Calculated properties

formula & symmetry & case & method & remark & electron affinity (EA) [eV] & lab value \\
\hline
scheelite-type CaMoO4 & I41/a & (001) surface, 8.5 Å film & GGA-PBEsol & - & 4.10 & - \\
Al2GaB3N6 & P31m & (10-10) surface, 4.3 Å film & r²SCAN & - & 2.78 & - \\
monoclinic Ca$_{2}$O$_{6}$PbSn(0 1 0) surface & No. 14 & 11.6 Å thick & r²SCAN & - & 5.10 & - \\
monoclinic GaKSe$_{2}$(0 0 1) surface & No. 15 & 21.4 Å thick & r²SCAN+rVV10 & - & 2.65 & - \\
monoclinic BiGaSb$_{2}$Te$_{6}$ & No. 8 & two-dimensional (2D) nanosheet, 1-layer & HSE03 & - & 4.32 & - \\
orthorhombic In₃GaAlSb₅ & Imm2 & (1 0 0)-oriented surface, 4.5 Å thick layer & GGA-PBEsol & - & 3.94 & - \\
monoclinic GeSi$_{2}$Sn$_{3}$(0 1 0) surface & No. 8 & H-terminated 4.2 Å slab & HSE & - & 2.84 & - \\
Cs2SrSn2S4 & C2/m & (110) surface, 7.9 Å film & rSCAN & - & 2.34 & - \\
hexagonal I$_{7}$Ta$_{3}$Te & No. 186 & two-dimensional (2D) nanosheet, 2 ML & DFT-LDA & doubtful & 5.31 & - \\
SrCa5O6 & C2/m & (010) surface, 5.1 Å film & r²SCAN & - & 1.66 & - \\
orthorhombic Al$_{2}$In$_{3}$N$_{2}$P$_{3}$(0 1 0) surface & No. 44 & 5.8 Å thick & HSE & - & 4.23 & - \\
trigonal AsIn$_{4}$N$_{3}$(11$\bar{2}$0) surface & No. 156 & 3.7 Å thick & r²SCAN+D3(BJ)-ATM & - & 3.86 & - \\
orthorhombic KNa$_{2}$P(1 0 0) surface & No. 59 & 9.8 Å thick & r²SCAN+rVV10 & - & 2.69 & - \\
TlSe-type InGaSe2 & I4/mcm & (100) surface, 4.0 Å film & GGA-PBEsol & - & 5.22 & - \\
Mg2ZnSSe2 & Cmc21 & (100) surface, 18.5 Å film & GGA-PBEsol & - & 3.56 & - \\
monoclinic Al$_{5}$As$_{2}$P$_{2}$Sb(0 1 0) surface & No. 8 & 4.0 Å thick & optB86b-vdW & - & 3.80 & - \\
orthorhombic AsBiS$_{3}$(0 0 1) surface & No. 62 & 13.0 Å thick & GGA-PBEsol & - & 4.48 & - \\
orthorhombic BiO$_{3}$V(1 0 0) surface & No. 62 & 8.4 Å thick & LDA+U & - & 3.95 & - \\
orthorhombic BaSiSr(1 0 0) surface & No. 62 & 16.8 Å thick & HSE & - & 1.48 & - \\
rhombohedral GdOPZn(11$\bar{2}$0) surface & No. 166 & 3.9 Å thick & HSE & - & 2.48 & - \\
HfS$_{9}$SeSn$_{4}$ & - & two-dimensional (2D) nanosheet & N12-SX & - & 5.28 & - \\
AlPS4 & C2/m & sheet, 3 layers & BLYP+D3 & - & 3.39 & - \\
monoclinic zirconium dioxide(0 1 0) surface & No. 12 & 16.3 Å thick & vdW-DF3-opt1 & - & 2.90 & ZrO2 (phase not stated): electron affinity = 2.4 eV \\
monoclinic GeMg$_{2}$O$_{6}$Si(0 1 0) surface & No. 14 & 10.1 Å thick & PBEsol+D3(BJ) & - & 3.42 & - \\